First-principles data

Within r2SCAN, the (001) surface of Sn2GeSi in #11 (7.0 Å film with H-terminated surfaces) is found to have a nucleus-to-nucleus film thickness excluding hydrogen atoms of 4.323 angstrom and a minimum interatomic distance excluding H atoms of 2.388 angstrom.

The (001) surface of SnGe in #51 (6.2 Å film with H-terminated surfaces) was studied in r2SCAN, where its nucleus-to-nucleus film thickness excluding hydrogen atoms equals 4.346 angstrom and its minimum interatomic distance excluding H atoms equals 2.543 angstrom.

Within HSE06, the (110) surface of GeSi3 in #122 (15.5 Å film with H-terminated surfaces) is found to have a nucleus-to-nucleus film thickness excluding hydrogen atoms of 13.60 angstrom and a minimum interatomic distance excluding H atoms of 2.340 angstrom.